Calculated properties

Fe8Pt(100) slab in I4/mmm, #139, d_slab = 4.3 Å
functional: HISS
work function Φ: 3.65 eV

Ag2Te2Se in C2/m, (010) surface, 8.2 Å film
functional: HSE06
theoretical band gap E_g: 0.00 eV

Ba3AuGa in Fmmm, #69, neutral gallium vacancy, pure-element reservoirs, 30-atom supercell
functional: r2SCAN
E_form: 1.86 eV

InGa3Al2N6 in P31m, neutral N vacancy (next to 2 Al, 1 Ga and 1 In), 36-atom cell
functional: PBEsol
remark: doubtful: the cell isn't fully relaxed
theoretical max. energy gap near E_F: 2.000 eV
theoretical E_gap (HOMO-LUMO): 0.000 eV

TiNi2Cu(110) slab in P4/mmm, #123, d_slab = 4.3 Å
functional: PBEsol
surface energy: 1.89 J/m^2

Ca3ZrPd4 in P4/mmm, #123, hafnium incorporated on the zirconium sublattice, 1 of 4 replaced
functional: r2SCAN+SOC
D(E) averaged from about 0.4 eV below to about 0.4 eV above E_F: 0.465 states/eV per atom

W3P2N in P-62c, #190
functional: RPA@r2SCAN
formation energy: -0.04 eV/atom

trigonal Ge4Sb2Te7, neutral germanium vacancy (site 2 of 2), pure-element reservoirs, 52-atom supercell
functional: LDA
remark: doubtful
E_form: 0.23 eV

ZrMo2VS8 in Pmm2, Cl substituting for S (next to 2 Mo and 1 V), 1 in 16
functional: LDA
D(E) averaged from about 0.4 eV below to about 0.4 eV above E_F: 0.463 states/eV per atom

CaMgAu2, (10-10) film, about 9 Å thick (on the ordered crystal's own axes), with Zn for the outermost Au
functional: r2SCAN
D(E) averaged from about 0.2 eV below to about 0.2 eV above E_F: 0.521 states/eV per atom

Zr5AlSb3 in P63/mcm, #193
functional: PBEsol
D(E) averaged from about 0.4 eV below to about 0.4 eV above E_F: 0.480 states/eV per atom

Hf2Ga5 in P4/mbm, #127
functional: PBEsol
D(E) averaged from about 0.4 eV below to about 0.4 eV above E_F: 0.486 states/eV per atom
elastic stiffness constant C11: 161.9 GPa
elastic stiffness constant C12: 37.46 GPa
elastic stiffness constant C13: 81.49 GPa
elastic stiffness constant C33: 179.9 GPa
elastic stiffness constant C44: 88.26 GPa

PtNi3 in I4/mmm, (100) surface, 9.0 Å film
functional: r2SCAN
D(E) averaged from about 0.2 eV below to about 0.2 eV above E_F: 1.140 states/eV per atom
near-E_F spin polarization: -78.68 %
largest atomic spin magnetic moment: 0.952 Bohr magnetons

HfNi7As2(100) slab in I4/mmm, #139, d_slab = 5.6 Å
functional: r2SCAN+SOC
work function Φ: 4.41 eV

BaCu2P2 in P4/nmm, #129, neutral phosphorus vacancy (4-fold site), pure-element reservoirs, 30-atom supercell
functional: r2SCAN+SOC
remark: doubtful: it includes the strain energy of another functional's geometry
E_form: 0.33 eV

La2CrAl3(10-10) slab in P63/mmc, #194, d_slab = 14.8 Å
functional: r2SCAN
D(E) averaged from about 0.2 eV below to about 0.2 eV above E_F: 0.559 states/eV per atom
near-E_F spin polarization: 13.25 %
largest atomic spin magnetic moment: 3.733 Bohr magnetons

FePdNi(100) slab in I4mm, #107, d_slab = 6.5 Å
functional: LDA
net magnetization: 1.34 μB/atom

Ti2Co2Pd in P4/mbm, #127
functional: EAM (force field)
V/N: 14.9 Å³ per atom

Co4Ni(001) slab in Immm, #71, d_slab = 12.2 Å
functional: PBEsol
work function Φ: 4.48 eV

Mg2Cd3HgTe6 in P-4m2, #115, neutral cadmium-on-tellurium antisite (site 2 of 3), pure-element reservoirs, 24-atom supercell
functional: PET-OMat-S (machine-learned potential)
E_form: 3.19 eV

Mg3Y3Ir2Zn in P31m, #157
functional: r2SCAN
D(E) averaged from about 0.4 eV below to about 0.4 eV above E_F: 0.597 states/eV per atom

Hf2TaS3Te3 in Cm, #8
functional: r2SCAN+D3(BJ)
avg. interlayer spacing: 6.631 Å

CaF2-type PtAl2
functional: vdW-DF-C09
D(E) averaged from about 0.4 eV below to about 0.4 eV above E_F: 0.385 states/eV per atom

HfCoGe2 in P4/nmm, (100) surface, 11.3 Å film
functional: PBEsol
surface energy: 1.89 J/m^2